Crystal	Space group	Case	Theory	Energy of cleavage [J/m^2]
Bi3SbSeTe5	Cm	sheet, 2 layers	r2SCAN+rVV10	0.30